Simulation summary

SevenNet-0 (machine-learned potential) predicts that Bi₂CaS₂O₂ (space group Cm, no. 8) (remark: doubtful: the cell and its end members may not have kept one structure) has a CaBi₂O₄–CaBi₂S₄ mixing energy (C2/m endmembers as reference) of 122.8 meV/atom.

r²SCAN gives Bi₂CaSO₃ (space group Cm, no. 8) (remark: doubtful: the cell and its end members may not have kept one structure) a CaBi₂O₄–CaBi₂S₄ mixing energy (C2/m endmembers as reference) of 53.68 meV/atom.